Simulation summary

- HfZr3S4Se4 (space group P1, triclinic), V_Zr (q = 0) (site 3 of 3), 24-atom supercell, elemental reference states: vdW-DF (remark: doubtful: it includes the strain energy of another functional's geometry) defect formation energy 6.78 eV
- YbPdBi (space group F-43m), (110) surface, 7.0 Å film: DFT-r2SCAN calculated band gap 0.00 eV
- Mn3Co2Pt2Ni5 (space group Pm, monoclinic), Ag_Pt (next to 4 Co, 4 Mn, 2 Ni and 2 Pt), substitution level 1/4: DFT-r2SCAN (remark: doubtful: the cell isn't fully relaxed) density of states within about 0.4 eV of the Fermi level 0.605 states/eV per atom, spin polarisation near the Fermi level -44.27 %, net spin moment of the cell 38.41 μB, largest spin moment on one atom 3.811 μB
- Pd2InAl (space group P4/mmm, tetragonal), (110) surface, 17.3 Å thick film: HISS density of states within about 0.2 eV of the Fermi level 0.256 states/eV per atom
- HgZn2S3 (space group P3m1), (11-20) surface, 3.9 Å film: DFT-HSE06 calculated band gap 3.12 eV
- Ca2Pt3ZnSi4 (space group P-4m2, tetragonal), V_Si (q = 0) (site 3 of 3), 40 atoms/cell: DFT-PBEsol density of states within about 0.4 eV of the Fermi level 0.386 states/eV per atom
- TiV7 (space group R-3m, rhombohedral), v_V (q = 0) (next to 1 Ti and 7 V), 32 atoms/cell: HISS density of states within about 0.4 eV of the Fermi level 0.930 states/eV per atom
- Y3Pd2 (space group P4/mbm, tetragonal), (100) surface, 11.5 Å thick film: MS-PBEl calculated band gap 0.00 eV
- MnRhTe (space group F-43m), (110) surface, 6.4 Å film: PBEsol+DMFT largest lasting moment of a d shell in the paramagnet 4.056 μB, largest instantaneous moment of a d shell 4.141 μB
- Ga4Al4N7P (space group Cm), neutral N vacancy (site 7 of 7), 32-atom cell: DFT-PBEsol (remark: doubtful) net spin moment of the cell 0.498 μB, largest spin moment on one atom 0.028 μB
- Mg6ZnIn2 (space group P-62m), (10-10) surface, 7.0 Å film: DFT-r2SCAN density of states within about 0.2 eV of the Fermi level 0.412 states/eV per atom
- Zr2Pd9Ge (space group P4/mmm), Sc substituting for Zr, 1 in 4: DFT-PBEsol (remark: doubtful: the average over energy may be far from the value at the Fermi level itself, and can even change the other way) density of states within about 0.4 eV of the Fermi level 0.266 states/eV per atom
- In2Sn7 (space group P-31m), (10-10) surface, 19.7 Å film: DFT-PBEsol (remark: doubtful) density of states within about 0.2 eV of the Fermi level 0.542 states/eV per atom
- wurtzite indium(III) arsenide (space group P6_3mc, hexagonal), Cd_In, substitution level 1/18: SevenNet-0 (machine-learned potential) substitution energy 0.04 eV
- ilmenite-type calcium tin oxide, Bi_Sn, substitution level 1/8: LC-ωPBE calculated gap between filled and empty levels 6.015 eV, net spin moment of the cell 1 μB, largest spin moment on one atom 0.193 μB
- Ag7AuAl2Sb (space group Cm, monoclinic): DFT-HSE06 calculated band gap 0.00 eV
- LaRu (space group P63/mmc): DFT-PBEsol elastic Debye temperature 195.4 K
- ZrTi3V8 (space group P3m1): AM05 density of states within about 0.4 eV of the Fermi level 1.802 states/eV per atom
- CsK3In6 (space group I4mm, tetragonal): DFT (LDA) (remark: doubtful: it includes the strain energy of another functional's geometry) energy of formation -0.18 eV per atom
- Co2Al2Ge (space group P-3m1, trigonal), V_Ge (q = 0), 30-atom supercell, elemental reference states: DFT-PBEsol defect formation energy 3.62 eV
- ZrS2 (space group R-3m): MS2 hole mass (harmonic mean over directions) 0.958 m_e
- tellurium(VI) oxide (space group R-3c, rhombohedral), Lu_Te, Lu doping level: 25%: DFT-PBEsol net spin moment of the cell 3 μB, largest spin moment on one atom 0.446 μB
- Y2Sc2Ag3Hg5 (space group P1, triclinic): PET-OMat-S (machine-learned potential) elastic Debye temperature 155.8 K
- LaZnF5 (space group C2/c), neutral Zn vacancy, 28-atom cell: r2SCAN+rVV10 calculated widest gap near the Fermi level 6.096 eV, calculated gap between filled and empty levels 0.319 eV